crystal; symmetry; case; theory; remark; net moment [μB/atom]; experiment
Mn2AsSb(11-20) surface; P-6m2; 3.7 Å film; HISS; -; 2.0; -
Ta5Fe(110) surface; P4/mmm; 9.0 Å film; vdW-DF-cx; -; 0.1; -
Ir2CoNi; -; thin film exposing the (100) face, about 7 Å thick; HSE12; -; 0.8; -
NiAlS2(110) surface; I-42d; 3.7 Å film; DFT-PBEsol; -; 0.2; -
FeCo4; R-3m; (0001) surface, 8.0 Å film; DFT-r2SCAN; -; 2.1; -
rhombohedral LaFeO3; R-3c; -; DFT-HSE06; -; 1.0; LaFeO3 (orthorhombic perovskite, Pnma): saturation moment per atom 0.0088 μB (single crystal, in a saturating field, weak ferromagnetic moment of canted antiferromagnet)
Fe13Si2; C2/m; -; TASK; -; 2.2; -
Co3PtNi2(11-20) surface; P3m1; 3.8 Å film; DFT-PBEsol; -; 1.2; -
BaMnPtO6(11-20) surface; P312; 10.2 Å film; LDA+U; -; 0.2; -
MnC2O6; R-3; two-dimensional crystal, 4 layers; r2SCAN+rVV10; -; 0.3; -
TiVO4(110) surface; C2221; 13.8 Å film; r2SCAN+D3(BJ); -; 0.2; -
CoPdPt3Ni4; Fmm2; -; DFT-PBEsol; -; 0.7; -
Cs4RuO4; C2/m; (010) surface, 13.2 Å film; DFT-PBEsol; -; 0.2; -
PtNi5; P4/mmm; -; DFT (LDA); -; 0.5; -
Ti2Ag3; P4/nmm; -; DFT-PBEsol; -; 0.1; -
Fe3PtNi2; -; thin film exposing the (110) face, about 7 Å thick (on the ordered crystal's own axes), with Mn for the outermost Fe; DFT-r2SCAN; -; 2.1; -
U2Cu4As5; I4/mmm; -; DFT (LDA); -; 0.3; -
Ca2CuF8; C2/m; -; DFT-PBEsol; -; 0.1; -
Sr2ZrMnO6; Fm-3m; -; DFT-PBEsol; not the ground state; 0.3; -
Rb2RhCo2S4(110) surface; Fmmm; 9.8 Å film; DFT-PBEsol; -; 0.4; -
Co3NiAl3; R3m; (11-20) surface, 6.6 Å film; DFT-PBEsol; -; 0.6; -
Ba2MnNiAs2N; P1; -; DFT-r2SCAN; doubtful; 0.3; -
VCrFe; P4/nmm; -; DFT-PBEsol; -; 0.5; -
MnCo2Al; -; thin film exposing the (110) face, about 10 Å thick, with Sn for the outermost Al; DFT-r2SCAN; -; 1.2; -